Computed values

When the (011) orthorhombic NaPd2Sr2 surface (space group Immm, orthorhombic) (alternative termination) is calculated with DFT (r2SCAN) (remark: perhaps lowered by a distortion), the surface formation energy is 0.48 J m⁻².
When the (0001) surface of Ba2Ce4Rh11 (space group P-3m1) is calculated with DFT-PBE, the surface formation energy is 0.15 J m⁻².